DFT results

* CCHCHCCHC(C)O adsorbed on the Rh(211) surface: rev-vdW-DF2 shortest adsorbate-to-substrate C–Rh bond distance 1.95 Å, shortest adsorbate-to-substrate O–Rh bond distance 2.11 Å, largest C-C bond length inside the adsorbate 1.48 Å, C–O bond length in the adsorbate 1.30 Å